Calculated properties

Formula & Space group & Case & Functional & Remark & Result \\
\hline
Ru2Pt7 & P-31m & - & HISS & - & average DOS within approximately ±0.2 eV of the Fermi level 0.976 states/eV per atom \\
Pt$_{2}$Au$_{3}$ & R$\bar{3}$m, no. 166 & at a pressure of 4 GPa & WC & - & average DOS within approximately ±0.2 eV of the Fermi level 0.456 states/eV per atom \\
TiMoCo6 & Fm-3m & - & PBEsol & - & average DOS within approximately ±0.2 eV of the Fermi level 0.996 states/eV per atom; G$_{VRH}$ 153.1 GPa; VRH-averaged elastic modulus E 386.0 GPa; stiffness matrix element C11 411.8 GPa; stiffness matrix element C12 196.8 GPa; stiffness matrix element C44 194.1 GPa \\
Nb$_{3}$Zr$_{3}$VBi$_{2}$ & P$\bar{6}$2m, no. 189 & - & HSE12 & - & average DOS within approximately ±0.2 eV of the Fermi level 0.576 states/eV per atom \\
NiAg5In4 & C2/m & +1.2% biaxial strain in the (001) plane & PBEsol & - & average DOS within approximately ±0.2 eV of the Fermi level 0.445 states/eV per atom; direction-averaged in-plane stress σ$_{ip}$ (positive for tension) 1.200 GPa \\
YLuAu$_{6}$ & Pmm2, no. 25 & - & HSE06 & - & average DOS within approximately ±0.2 eV of the Fermi level 0.295 states/eV per atom \\
KTcCl$_{6}$ & R$\bar{3}$m, no. 166 & - & PBEsol & - & average DOS within approximately ±0.2 eV of the Fermi level 1.301 states/eV per atom; G$_{VRH}$ 4.11 GPa; VRH-averaged elastic modulus E 11.34 GPa; stiffness matrix element C11 18.51 GPa; stiffness matrix element C12 14.73 GPa; stiffness matrix element C13 11.01 GPa \\
La2FeIr4Ga3 & P-4m2 & - & optB86b-vdW & not the ground state & average DOS within approximately ±0.2 eV of the Fermi level 0.718 states/eV per atom; electron spin polarization in an energy window around E$_{F}$ -30.66 %; maximum local spin moment 2.705 Bohr magnetons \\
SrZnIn & C2/m, no. 12 & at the lattice parameters of CaZnIn & PBEsol & - & average DOS within approximately ±0.2 eV of the Fermi level 0.466 states/eV per atom \\
W$_{2}$CoPt & Pmmm, no. 47 & at the lattice parameters of W$_{2}$IrPt & r2SCAN-L & - & average DOS within approximately ±0.2 eV of the Fermi level 0.691 states/eV per atom; mean Fermi speed 3.844 10⁵ m/s; electron spin polarization in an energy window around E$_{F}$ 11.38 %; maximum local spin moment 0.970 Bohr magnetons \\
Sc$_{2}$MnIr$_{3}$ & P$\bar{3}$m1, no. 164 & - & mBEEF & - & average DOS within approximately ±0.2 eV of the Fermi level 0.356 states/eV per atom; electron spin polarization in an energy window around E$_{F}$ 39.18 %; maximum local spin moment 4.049 Bohr magnetons \\
ErOs2 & Fd-3m & - & PBEsol & - & average DOS within approximately ±0.2 eV of the Fermi level 2.234 states/eV per atom; electron spin polarization in an energy window around E$_{F}$ -50.46 %; maximum local spin moment 2.661 Bohr magnetons \\
TiNb$_{2}$Mo$_{3}$ & Cmmm, no. 65 & (010) plane strained biaxially by -0.75% & PBEsol & - & average DOS within approximately ±0.2 eV of the Fermi level 0.983 states/eV per atom; E(ε) − E(0) 1.311 meV atom⁻¹; direction-averaged in-plane stress σ$_{ip}$ (positive for tension) -1.727 GPa \\
FeCo$_{3}$Au$_{3}$ & Cm, no. 8 & - & r2SCAN & - & average DOS within approximately ±0.2 eV of the Fermi level 0.554 states/eV per atom; electron spin polarization in an energy window around E$_{F}$ -54.31 %; maximum local spin moment 3.155 Bohr magnetons \\
In$_{4}$N$_{2}$PSb & Amm2, no. 38 & - & HSE06 & - & average DOS within approximately ±0.2 eV of the Fermi level 0.086 states/eV per atom \\
InBi & P$\bar{6}$m2, no. 187 & under uniaxial strain of +2% in the [0001] direction & r2SCAN & doubtful: the k-mesh, or the interpolation on it, may be too coarse & average DOS within approximately ±0.2 eV of the Fermi level 0.509 states/eV per atom; E(ε) − E(0) 1.896 meV atom⁻¹; applied uniaxial stress (σ > 0 for tension) 1.139 GPa \\
Al$_{2}$CuInO$_{5}$ & P3m1, no. 156 & at the lattice parameters of Sc$_{2}$CuInO$_{5}$ & rev-vdW-DF2 & - & average DOS within approximately ±0.2 eV of the Fermi level 0.403 states/eV per atom; maximum local spin moment 0.088 Bohr magnetons \\
HgSn$_{4}$Se$_{5}$ & R$\bar{3}$m, no. 166 & - & SCAN & - & average DOS within approximately ±0.2 eV of the Fermi level 0.110 states/eV per atom \\
Y$_{6}$In$_{2}$O & Fm$\bar{3}$m, no. 225 & - & PBEsol & - & average DOS within approximately ±0.2 eV of the Fermi level 0.833 states/eV per atom; G$_{VRH}$ 38.05 GPa; VRH-averaged elastic modulus E 95.94 GPa; stiffness matrix element C11 109.6 GPa; stiffness matrix element C12 45.41 GPa; stiffness matrix element C44 42.65 GPa \\
LaPt$_{4}$Ag & F$\bar{4}$3m, no. 216 & - & OFR2 & - & average DOS within approximately ±0.2 eV of the Fermi level 0.716 states/eV per atom \\
CoPtNiGa & P4/nmm, no. 129 & - & mBEEF & - & average DOS within approximately ±0.2 eV of the Fermi level 0.650 states/eV per atom; electron spin polarization in an energy window around E$_{F}$ -64.72 %; maximum local spin moment 1.489 Bohr magnetons \\
AgInBi & R3m & - & PBEsol & - & average DOS within approximately ±0.2 eV of the Fermi level 0.404 states/eV per atom \\
YC & Cmcm, no. 63 & at the lattice parameters of YB & r2SCAN & - & average DOS within approximately ±0.2 eV of the Fermi level 0.503 states/eV per atom; mean Fermi speed 4.558 10⁵ m/s \\
CrCo$_{2}$PdN & P4/mmm, no. 123 & - & r2SCAN & - & average DOS within approximately ±0.2 eV of the Fermi level 0.748 states/eV per atom; electron spin polarization in an energy window around E$_{F}$ -15.32 %; maximum local spin moment 2.761 Bohr magnetons \\